Simulation summary

* LiNbO3-type ZnSnO3 (R3c), Al on Zn's site, in the growth that favours it most: r2SCAN with HSE06 band edges (remark: further charges may be stable) formation energy E_f of the defect with charge 0 for a Fermi level at the top of the valence band 0.55 eV
* Sr₃Fe(CN)₃ (P-3): r²SCAN main component Vzz of the EFG tensor at C -5.14 ×10²¹ V/m², quadrupole asymmetry parameter for carbon 0.11, main component Vzz of the EFG tensor at N -3.08 ×10²¹ V/m², quadrupole asymmetry parameter for nitrogen 0.82, N quadrupolar coupling constant CQ (absolute value) 1.52 MHz, highest pure quadrupole resonance frequency of nitrogen 1.45 MHz
* Mg₄Ir₂Au (I4/mmm), 193Ir Mössbauer spectroscopy: r²SCAN quadrupole splitting ΔEQ of Ir -4.55 mm/s, main component Vzz of the EFG tensor at Ir -29.5 ×10²¹ V/m², quadrupole asymmetry parameter for iridium 0.12
* TiO₂ glass, Pd_Ti center: HSE (remark: this method missed its lab check; a learned potential made the glass) spread (1σ) across sites of the vertical defect level above Ev for charge -4 to -3 0.57 eV